Simulation summary

DFT-PBEsol run on orthorhombic TaPtAs (101) (space group No. 62) finished: surface energy σ = 1.11 J m-2
r²SCAN+rVV10 run on tetragonal HgCdGeSiP₄ (100) (space group No. 82) finished: surface energy σ = 1.00 J m-2
r²SCAN+rVV10 run on YBiIrO5 (space group P21/c) finished: theoretical smallest direct gap = 0.22 eV
DFT-r2SCAN run on tetragonal Sc₂ReOs₅B₂ (space group No. 127) finished: mass density = 15.37 g cm⁻³, cohesive energy (E_coh) = 7.30 eV atom⁻¹, N(EF) = 0.525 per eV per atom